Task: estimate the LAK with a full core hole on r2SCAN geometries result for a hydroxyl's O at interstitial H (charge +1) in low-density non-crystalline InGaZnO4 (mass density 4.75 g/cm³) (remark: such values missed their lab check; a learned potential made the glass; some sites aren't minima in HSE06; some sites include a lasting rearrangement of the glass).
Answer: O K-edge XANES onset energy shift with respect to the same atom in the defect-free host, 33-site average 1.97 eV, ΔE_onset (O K-edge XAS, same atom with defect minus without, min over 33 sites) 0.97 eV, shift in the O K-edge onset energy relative to the same atom in the defect-free structure, highest value among 33 sites 2.63 eV, SD (1σ) of the shift in O K-edge XANES onset energy over 33 sites 0.42 eV, mean shift of the O K-edge absorption onset for the 4 sites coordinated by 1 Ga and 1 Zn, relative to the same atom in the defect-free structure 1.70 eV and ΔE_onset(O K-edge), defect minus pristine at the same atom, mean of 4 sites bonded to 2 In 1.89 eV